DFT results

According to HSE06, double perovskite IrCaSr2O6 has a computed smallest direct gap of 1.96 eV. At the r2SCAN+rVV10 level, rubidium lanthanum scandium selenide (Rb4La3ScSe8) [R-3m] shows a mean atomic volume of 32 Å^3/atom. At the r2SCAN level, intermetallic Co4Ni2Rh3 [C2/m] shows a μ_Ni of 0.87 Bohr magnetons. In the lab, Na2Si2S5 (orthorhombic) shows a density of 2.09 g/cm³ (experimental density). At the r2SCAN level, Na2Si2S5 [Cmcm] shows a rigidity modulus of 6.2 GPa, an E-modulus of 17.0 GPa, a lateral contraction ratio ν of 0.36, a ρ of 2.06 g/cc, an incompressibility K of 20.9 GPa and a universal anisotropy index A^U of 1.6. According to r2SCAN, lanthanum yttrium magnesium nitride (LaY2MgN) [P4/mmm] has a mean atomic volume of 25 Å^3/atom. At the r2SCAN level, niobium gallium silicide (Nb4GaSi) [P4/mcc] shows a Nb 4d PDOS at E_F (states/eV/Nb atom) of 0.85, a Ga 4s PDOS at E_F (states/eV/Ga atom) of 0.013, a Ga 4p PDOS at E_F (states/eV/Ga atom) of 0.092 and a Si 3p PDOS at E_F (states/eV/Si atom) of 0.073. According to r2SCAN, intermetallic Ba3SrAu4 [Im-3m] has a mean atoms-in-molecules (AIM) charge on Ba of 1.22 e, a mean atoms-in-molecules (AIM) charge on Sr of 1.38 e and a mean atoms-in-molecules (AIM) charge on Au of -1.26 e. At the r2SCAN level, LaScPt2Zn2 [P-3m1] shows a free-carrier plasma frequency of 4.34 eV, a Fermi-surface rms average of v_F of 4.03 ×10⁵ m/s, a resistivity–mean free path product (ρλ) of 11.6 ×10⁻¹⁶ Ω m², a smallest principal plasma frequency of 3.96 eV, a maximum plasma frequency of 4.52 eV and a resistivity × MFP along the best axis of 10.7 ×10⁻¹⁶ Ω m². According to HSE06, CaMn3Br8 [R-3m] has a computed smallest direct gap of 4.41 eV. At the r2SCAN+rVV10 level, RbGaHfBr6 [P-31c] shows an unsigned quadrupole coupling constant (QCC) of Ga of 3.28 MHz, a highest zero-field quadrupole resonance frequency of the Ga nuclei of 1.64 MHz, an electric field gradient V_zz at Hf of -0.51 ×10²¹ V/m², an electric field gradient asymmetry η at the hafnium nucleus of 0.00, an unsigned quadrupole coupling constant (QCC) of Hf of 41.9 MHz and a highest zero-field quadrupole resonance frequency of the Hf nuclei of 8.98 MHz. According to r2SCAN, intermetallic CrMn2Fe6 [C2/m] has a Fe–Fe nearest-neighbor distance of 2.42 Å, a nearest-neighbour Mn–Fe distance of 2.48 Å and a nearest-neighbour Cr–Mn distance of 2.50 Å. According to r2SCAN, intermetallic Ba2LaAg [P4mm] has a mean atoms-in-molecules (AIM) charge on Ba of 0.54 e, a mean atoms-in-molecules (AIM) charge on La of 0.47 e and a mean atoms-in-molecules (AIM) charge on Ag of -1.55 e. According to r2SCAN, intermetallic Sc3RuRh2Ga3 [P-62m] has a density of states at the Fermi level of 0.77 per eV per atom. According to r2SCAN, CaLaYAg [P4mm] has a Ca 3d PDOS at E_F (states/eV/Ca atom) of 0.52, a La 5d PDOS at E_F (states/eV/La atom) of 1.25, a La 4f PDOS at E_F (states/eV/La atom) of 0.090, an Y 4d PDOS at E_F (states/eV/Y atom) of 0.87 and an Ag 4d PDOS at E_F (states/eV/Ag atom) of 0.053. At the r2SCAN+U level, LiBiCoF6 [P-31c] shows a computed VBM–CBM gap of 4.0 eV. At the r2SCAN level, SrNb(PO4)2 [C2/m] shows a C11 of 93.9 GPa, a C12 of 50.5 GPa, a C13 of 30.6 GPa, a C22 of 180 GPa, a C23 of 80.3 GPa and a C33 of 110 GPa. At the r2SCAN+rVV10 level, francium neptunium sulfide (Fr2NpS4) [I4/mmm] shows a basal-plane hole effective mass of 1.0 m_0 and a hole mass parallel to the c-axis of 10 m_0. At the r2SCAN+rVV10 level, C15H8Br2N2 [P-1] shows an effective hole mass along a direction 9° from the a axis of 3.0 m_0 and a m_h at 13° to the (001) plane normal of 7.7 m_0. According to r2SCAN+U, TiV3P6O24 [R3] has a band-gap shift per unit pressure of 5.3 meV/GPa, a computed volumetric deformation potential of the energy gap of -0.33 eV, a computed volume deformation potential of the minimum direct band gap of -0.30 eV and an incompressibility K of 62.5 GPa. According to r2SCAN+rVV10, rubidium thallium technetium iodide (Rb2TlTcI8) [P2/m] has a computed VBM–CBM gap of 0.1 eV. According to r2SCAN, intermetallic CaAu10In [Pmmm] has a mean imaginary part of the interband dielectric function from 800 to 2500 nm of 43. According to r2SCAN, intermetallic HfIr5Al4 [P4/mmm] has a bulk elastic modulus of 247 GPa. According to r2SCAN, ErAl2Ge2 [P-3m1] has an imaginary dielectric function ε_2 (interband only) at 3 eV of 19 and an imaginary dielectric function ε_2 (interband only) at 5 eV of 12. At the r2SCAN+rVV10 level, Na2Po (sodium polonide) [Fm-3m] shows an average electron effective mass of 0.18 m_0. According to r2SCAN, intermetallic Y5Pt2In4 [Pbam] (remark: metallic, and in good metals electrons carry most of the heat) has a Pugh ratio (K/G) of 1.89, a longitudinal sound velocity of 4.03 km/s, a shear wave velocity of 2.24 km/s, an average speed of sound of 2.50 km/s, a Debye temp. of 256 K and a theoretical minimum κ_L of 0.56 W/mK. According to r2SCAN, intermetallic RuRhGa2 [P4/mmm] (remark: metallic, and in good metals electrons carry most of the heat) has an electronic thermal conductivity LσT at 300 K (Wiedemann–Franz) of 130 W/mK, a Pugh ratio (K/G) of 2.10, a longitudinal sound velocity of 5.84 km/s, a shear wave velocity of 3.15 km/s, an average speed of sound of 3.51 km/s, a Debye temp. of 440 K and a theoretical minimum κ_L of 1.2 W/mK. According to r2SCAN, Ca5Ge3H [I4/mcm] has a mean atomic volume of 24 Å^3/atom. According to r2SCAN, intermetallic Sc4CoGa3 [P4/mmm] has a logarithmic volume derivative of the magnetic moment of 1.54 and an incompressibility K of 87.3 GPa. According to r2SCAN+rVV10, lanthanum ruthenium bromide (La7RuBr12) [R-3] has a maximum integrated spin magnetization within an atomic sphere of 0.25 Bohr magnetons. According to r2SCAN+rVV10, cesium copper gold arsenide (Cs4CuAuAs2) [C2/m] has an E_f of -0.5 eV/atom. At the r2SCAN level, intermetallic SrCo2Al5 [Immm] shows a total magnetic moment per atom of 0.0 Bohr magnetons per atom. According to r2SCAN, intermetallic Au4GaAl [P21/c] has an Au 5d PDOS at E_F (states/eV/Au atom) of 0.082, a Ga 4s PDOS at E_F (states/eV/Ga atom) of 0.10, a Ga 4p PDOS at E_F (states/eV/Ga atom) of 0.37 and an Al 3p PDOS at E_F (states/eV/Al atom) of 0.36.